| crystal | space group | case | theory | remark | result |
|---|---|---|---|---|---|
| LiNbO3-type LiO3Ta | - | gold at an interstitial site | DFT-HSE06 | the guest may have taken a host atom's site | r_min(Au–O), charge state q = +5 1.97 Å; r_min(Au–O), charge state q = +4 2.00 Å; r_min(Au–O), charge state q = +3 1.96 Å; r_min(Au–O), charge state q = +1 2.17 Å; r_min(Au–O), charge state q = 0 2.18 Å |
| α-quartz GeO2 | P3_121, trigonal | complex of aluminum incorporated on the germanium sublattice and silicon incorporated on the germanium sublattice, charge 0, spin 1/2, about C1 symmetry, nucleus: Ge with 4 O at 1.72 to 1.75 Å, 3.96 Å from the atom with the most spin | PBEsol on HSE06 geometries | HSE06, which gave the structure, may spread the hole too far | e²qQ/h of ⁷³Ge 15.3 MHz; spin density integrated over the atom's Voronoi cell -0.001 electrons |
| wz-ZnO:Li,B with 4.17% Li and 4.17% B as percentages of all cation sites | - | stress-free, one quasi-random Zn44Li2B2O48 cell, uniform polarization reversal through the layered hexagonal structure | r2SCAN+rVV10 | - | mean anion displacement relative to the cations 1.242 Å; path-averaged dynamical charge of the anion -2.00 e |
| a C dangling bond (backed by three Si) near the interface of SiO2 on the polar faces of 4H-SiC (model 2) | - | 0.8 Å into the 4H-SiC from interface 2, the C face, (000-1), of 4H-SiC against SiO2, total charge 0, reaction: C• + H2 → C-H + H | DFT-HSE06 | one path at one site in one model; the start is hardly a minimum; this method missed its lab check | energy of the initial state with respect to the neutral dangling bond plus free H2 0.92 eV |
| wurtzite CdSe | - | platinum at an interstitial site | DFT-HSE06 | a lower state may be missing; a further charge may be stable; this method missed its lab check | most positive stable charge state 2 e; minimum stable charge state 0.00 e |
| Mg-Hf co-doped h-BN-like Al0.75Sc0.25N (2.08% Mg, 2.08% Hf of cation sites), constrained to be planar | - | stress-free, one quasi-random Al34Sc12HfMgN48 cell | r2SCAN+rVV10 | not checked against measurements | a-axis lattice parameter 3.407 Å; c 4.273 Å |
| bilayer of GaSe-type GaInS2 (S-Ga-In-S from the bottom) on HfSe2 in AbC CaaC stacking | - | sites lettered from the bottom, anions in capitals, strained to a common lattice | r2SCAN+rVV10 | not checked against measurements | energy relative to AbC AbbA stacking 78.28 meV per unit cell; vertical distance between the nearest atomic planes of adjacent layers 3.776 Å; electrostatic potential offset between vacuum plateaus (top minus bottom) -283.5 mV |
| (001) face of bare monoclinic HfO2 | - | ordered monolayer of the thiol C6HF5S (R-SH → RS* + H*, R = pentafluorophenyl, H* on a surface anion), 1.9 molecules per nm², 1 per cell | optB88-vdW on rev-vdW-DF2 geometries | not checked against measurements; the surface may rebuild to a lower form; the reference surface relaxed to a lower form | energy change per molecule on reaction of the gas with the uncoated surface (negative if energy is released) -2.26 eV |
| ZrN | Fm-3m | O migration by the interstitial mechanism, under 1 bar of O2, as if the solution stayed dilute and no compound formed | r2SCAN + harmonic transition-state theory | not checked against measurements; beyond the dilute limit, so only a formal value | log10 P (permeability in atoms/m/s, T = 100 °C) -3.1; log10 P (permeability in atoms/m/s, T = 400 °C) 6.3; log10 P (permeability in atoms/m/s, T = 800 °C) 10.8 |
| CH2CC* dissociation into CH2* and C2* on the Si/Ti-terminated Ti5Si3(0001) surface | - | - | harmonic transition-state theory on optB88-vdW//rev-vdW-DF2 | the same calculation in rev-vdW-DF2 missed its lab check on barriers; the program warned about an electronic state; an adsorbed atom has sunk below the surface | log₁₀(k_−1/s⁻¹), reverse step, per site with θ = 1 for each reacting adsorbate, T = 300 °C -11.4 |
| rutile SnO2 | P42/mnm | In on Sn's site next to Nb on Sn's site, charge +1, spin 1/2, about Cs symmetry, nucleus: Sn with 6 O at 2.01 to 2.18 Å, 2.18 Å from the atom with the most spin | DD-PBE0 on HSE06 geometries | the isotropic part lacks core polarization | Fermi contact term of the ¹¹⁹Sn hyperfine interaction 102 MHz; anisotropic part (A∥ − a)/2 of the ¹¹⁹Sn hyperfine interaction 5.42 MHz |
| the reaction N2H4* → NH2NH* + H* on Mo(110) precovered with 3.6 PF3 per nm² | - | 1.12 nm² cell | harmonic transition-state theory on RPBE//rev-vdW-DF2 | the barrier may be too high, as the path starts above the reactants' lowest state | log10(kf/s⁻¹) at 200 °C 5.1; log10(kf/s⁻¹) at 300 °C 6.5; log10(kf/s⁻¹) at 400 °C 7.4; log₁₀(k_−1/s⁻¹), reverse step, per site with θ = 1 for each reacting adsorbate, T = 300 °C -3.8 |
| non-crystalline In2O3 | - | In atom (neighbours O at 2.06, 2.10, 2.16, 2.16 and 2.31 Å; nearest metal In at 3.13 Å; 2.87 Å from the defect) at interstitial H (charge +1; as a hydroxyl; nearest metals In at 2.6 Å, In at 2.7 Å, In at 2.8 Å, In at 2.9 Å and In at 2.9 Å) | LAK ΔSCF on r2SCAN geometries | not checked against measurements; a learned potential made the glass; without the cell's charged background, about 0.2 eV higher per unit of positive charge | core-electron binding energy shift ΔCEBE of In 3d from the In mean in the defect-free film 0.26 eV |
| amorphous In-Ga-O with In:Ga = 1:5 | - | O atom (bonded to 3 Ga at 1.82 to 1.97 Å) (the lower in coupling of 2 such), defect-free, quenched sample 7 | r2SCAN with semicore states | such values missed their lab check; a learned potential made the glass; the sign means little, as η is near 1 | ¹⁷O quadrupolar coupling constant C_Q -5.22 MHz |
| Ta | Im-3m | Sb on Ta's site at the 1/2⟨111⟩ edge dislocation, Burgers vector 1/2⟨111⟩, line along ⟨112⟩, glide plane (110), one defect per 8.0 Å of line | RPBE on PBEsol geometries | the same calculation in r2SCAN missed its lab check | binding energy to the dislocation (positive = attractive) 0.25 eV |
| 6-atom nickel cluster adsorbed on θ-TaN(0001) whose next N sites are all filled by NH | - | lowest form found, unreacted with the surface | RPBE | the same calculation in r2SCAN+rVV10 missed its lab check; a larger cell may hold a lower, longer shape; rests on an intact structure that is metastable against reacting with the surface; an idealized termination | fragmentation energy, N → 3 + 3 atoms, both fragments adsorbed -0.14 eV |
| gaseous IrF5 | - | name: iridium pentafluoride | G0W0@ωB97X-D3(BJ)//ωB97X-D3(BJ) | not checked against measurements | EB of occupied level 1 (numbered from the HOMO, degenerate levels grouped) 12.1 eV; EB of occupied level 2 (numbered from the HOMO, degenerate levels grouped) 12.8 eV; EB of occupied level 3 (numbered from the HOMO, degenerate levels grouped) 13.2 eV; EB of occupied level 4 (numbered from the HOMO, degenerate levels grouped) 14.5 eV; EB of occupied level 5 (numbered from the HOMO, degenerate levels grouped) 15.3 eV; EB of occupied level 6 (numbered from the HOMO, degenerate levels grouped) 15.7 eV |
| amorphous In-Ga-Zn oxide (In:Ga:Zn = 3:2:1) | - | H atom (neighbours Ga at 1.63 Å (which has 3 O), In at 2.02 Å (5 O); nearest O at 2.68 and 2.79 Å) at an O vacancy holding one H (charge +1; as H on metal; the missing O was bonded to 1 In, 2 Ga and 1 Zn; nearest metals Ga at 1.9 Å, In at 2.4 Å, Zn at 2.5 Å, Ga at 2.6 Å and Ga at 3.5 Å) | HSE06 on r2SCAN geometries | such values missed their lab check, which had only other elements; a learned potential made the glass | ²H QCC (C_Q) 0.081 MHz; asymmetry parameter η of the electric field gradient tensor 0.13 |
| GeTe | R3m, rhombohedral | polar rhombohedral structure, in biaxial tension in (0001), equal strains in the plane, free along its normal | DFT-r2SCAN | past the first instability in r2SCAN | interatomic distance of the most elongated Ge-Te neighbor pair at 15% applied biaxial strain 3.139 Å; interatomic distance of the most elongated Ge-Te neighbor pair at 16% applied biaxial strain 3.159 Å |
| reaction AlH(dmap)* → AlH* + dmap* on Al/Cu-terminated θ-CuAl2(101) | - | dmap: 1-dimethylamino-2-propoxide | rev-vdW-DF2 | this method missed its lab check; the surface itself rearranges; DFT didn't follow the whole path | forward barrier Ea,fwd, referenced to the adsorbed reactant 1.09 eV |
| lone Br atom on unsupported graphene having a 21.8° tilt boundary of pentagon-heptagon defects | - | - | rev-vdW-DF2 on r2SCAN+rVV10 geometries | r2SCAN+rVV10 missed the one such barrier measured; bonds of the sheet break open; a lower site may be missing; the atom probably desorbs more easily than it passes; partly strain, at r2SCAN+rVV10's lattice constant | activation barrier for migration from the landing site through the 2D layer 10.09 eV |
| Ni cluster with 5 atoms on Ir(111) | - | unreacted with the surface | r2SCAN+rVV10 | this method missed its lab check | heaped or upright minus flat-lying energy difference 0.84 eV |
| reaction SiH3CH3* → CH3* + SiH3* on Ru/Si-terminated CsCl-type RuSi(110) precovered with 2.1 tmm per nm² | - | 0.97 nm² cell, tmm: trimethylenemethane | rev-vdW-DF2 | this method missed its lab check on clean surfaces' barriers; it may split as it lands; the surface itself rearranges | forward barrier Ea,fwd, referenced to the adsorbed reactant 2.08 eV |
| Ni3Si | Pm-3m, cubic | zinc diffusion by exchange with a vacancy, on Ni's site, paired with a vacancy of Ni | PBEsol on r2SCAN geometries | not checked against measurements; an upper bound; activation energies built on it missed their lab check | 3D migration barrier 1.10 eV; maximum saddle-point energy of the dopant-moving jumps, with the lowest dopant–vacancy pair as zero 0.65 eV |
| HfO4Zr | Pc, monoclinic | complex of aluminum incorporated on the hafnium sublattice and tungsten incorporated on the hafnium sublattice, polar orthorhombic phase, Hf and Zr in alternate (001) planes, charge -2, spin 3/2, about C1 symmetry | PBEsol on HSE06 geometries | - | total spin population on the Al atoms 0.00 electrons; total spin population on the Hf atoms 0.06 electrons; total spin population on the O atoms 0.71 electrons; total spin population on the W atoms 2.00 electrons; total spin population on the Zr atoms 0.23 electrons |
| amorphous oxide with a metal composition of In:Ga:Zn = 1:1:4 | - | O atom (bonded to 1 In, 1 Ga and 1 Zn; 3.54 Å from the defect) at an O vacancy (charge 0; the missing O was bonded to 1 In and 2 Zn; nearest metals Zn at 1.6 Å, Zn at 1.7 Å, In at 1.8 Å, Zn at 2.8 Å and In at 3.0 Å) | DFT-r2SCAN | not checked against measurements; a learned potential made the glass; with the core hole its sign may differ | ΔEB(O 1s, initial state) with respect to the pristine-film O average -0.54 eV; change in the atom's initial-state O 1s binding energy on introducing the defect -0.32 eV |
| rearranged surface-fluorinated m-ZrO2(-111) slab bearing F, with a further 2 F substituted for each of 3.0 O atoms per nm² | - | reaction O(surface) + 2 HF(g) → 2 F(surface) + H2O(g), 1.33 nm² cell | HSE06//r2SCAN+rVV10 | not checked against measurements; a rebuilt layer, which a real surface needn't reach | mean energy change of the reaction on going from 2.3 nm⁻² to this coverage -0.85 eV |
| amorphous oxide with a metal composition of In:Ga:Zn = 1:1:2 | - | O atom (bonded to 3 In and 1 Zn; 3.17 Å from the defect) at an O vacancy (charge 0; the missing O was bonded to 2 In, 1 Ga and 1 Zn; nearest metals Ga at 1.6 Å, In at 1.9 Å, Zn at 2.3 Å, In at 2.7 Å and Ga at 3.0 Å) | DFT-r2SCAN | not checked against measurements; a learned potential made the glass; includes a lasting rearrangement of the glass; with the core hole its sign may differ | ΔEB(O 1s, initial state) with respect to the pristine-film O average -0.53 eV; change in the atom's initial-state O 1s binding energy on introducing the defect -0.01 eV |
| rutile (O2Ti) | - | magnesium incorporated on the titanium sublattice, net spin 1 μB at charge -1 and 0 μB at charge -2 | DD-r2SCAN | one charge is never the lowest (negative U); depends on the cell's size; from an extrapolated curve; such values missed their lab check | structural relaxation energy of the q = -1 state from the atomic positions of the q = -2 state 1.25 eV; Huang-Rhys parameter for charge state -1, from the relaxed geometry of charge state -2 35 |
| P at the coincidence interface of Ir(111) with N-terminated wurtzite AlN(000-1) | - | substituting on the most open Ir site, one solute atom per 0.77 nm², matched at 4:3 surface cells, rotated by 30°, AlN strained by 1% and 1% | DFT-r2SCAN | not checked against measurements; an idealized interface, with no sites tried inside the AlN | E_seg vs. substitutional solute in bulk Ir (E_seg < 0: segregation favored) -2.20 eV |
| MgO2Zn | Pmc2_1, orthorhombic | cadmium incorporated on the magnesium sublattice, an ordered alloy | DD-RSH-CAM | - | r_min(Cd–O), charge state q = +1 2.09 Å; magnitude of the Cd displacement from its lattice site for defect charge +1 0.21 Å; r_min(Cd–O), charge state q = 0 2.15 Å; magnitude of the Cd displacement from its lattice site for defect charge 0 0.00 Å |
| amorphous InGaZnO4 (cooled at 3 K/ps) | - | O atom (bonded to 2 Ga and 1 Zn; 2.67 Å from the defect) at an O vacancy with one H 2.2 Å away (charge -1; as H on metal; the missing O was bonded to 2 Ga and 1 Zn; the metals nearest to the vacant site are Ga at 1.6 Å, Ga at 1.6 Å, Zn at 2.1 Å, Ga at 3.2 Å and Zn at 3.4 Å) | DFT-r2SCAN | such values missed their lab check; a learned potential made the glass; metals trap two of the electrons, and in HSE06 such forms are almost never as stable as charge +1 | ¹⁷O quadrupolar coupling constant C_Q 5.19 MHz; asymmetry parameter η of the electric field gradient tensor 0.52 |